Computed values

Crystal; Symmetry; Case; Functional; Remark; Result
PdPt3Si4; P-1; -; rMS-RPBEl; -; electronic DOS in a window of about ±0.4 eV centered on the Fermi energy 0.245 states/eV per atom
WAg12; Im-3; -; TM; -; electronic DOS in a window of about ±0.4 eV centered on the Fermi energy 0.550 states/eV per atom
Mo3Pt5; Pbam; -; DFT-PBEsol; -; "electronic DOS in a window of about ±0.4 eV centered on the Fermi energy 1.011 states/eV per atom; Voigt–Reuss–Hill shear modulus 133.4 GPa; Hill-averaged Young's modulus 347.5 GPa; ΔE relative to P4/mmm 95.72 meV per atom; Poisson's ratio (Voigt–Reuss–Hill average) 0.302; longitudinal wave speed cL in a polycrystal 5.186 km s⁻¹"
Ga₂Al₆P₆BiSb; Cm; -; DFT (LDA); doubtful: the average over energy may be far from the value at the Fermi level itself, and can even change the other way; electronic DOS in a window of about ±0.4 eV centered on the Fermi energy 0.111 states/eV per atom
Mg₂Pb₃SnS₆; P3m1; -; DFT-PBEsol; -; electronic DOS in a window of about ±0.4 eV centered on the Fermi energy 0.052 states/eV per atom
Sr₃NiAs₂O₉; P3̄m1; -; optB88-vdW; -; "electronic DOS in a window of about ±0.4 eV centered on the Fermi energy 0.294 states/eV per atom; spin polarization around the Fermi energy -59.87 %; largest atomic spin magnetic moment 1.558 μ_B"
HfCoSi; Pnma; -; rSCAN; -; electronic DOS in a window of about ±0.4 eV centered on the Fermi energy 0.644 states/eV per atom
BaVAs₂O₈; C2/m; at p = 10 GPa; DFT-PBEsol; -; "electronic DOS in a window of about ±0.4 eV centered on the Fermi energy 0.208 states/eV per atom; spin polarization around the Fermi energy 95.70 %; largest atomic spin magnetic moment 0.935 μ_B"
LaRuC₂; P4₁; -; optPBE-vdW; -; electronic DOS in a window of about ±0.4 eV centered on the Fermi energy 0.545 states/eV per atom
AlB₅N₃Sb₃; Amm2; -; r2SCAN+rVV10; doubtful; electronic DOS in a window of about ±0.4 eV centered on the Fermi energy 0.226 states/eV per atom
TaMo₂O₈; C2/m; -; DFT-r2SCAN; -; electronic DOS in a window of about ±0.4 eV centered on the Fermi energy 0.235 states/eV per atom
ScV₂B₆; P6/mmm; P6/mmm ordered phase, 42% dissimilar pairs; LAK; -; electronic DOS in a window of about ±0.4 eV centered on the Fermi energy 0.284 states/eV per atom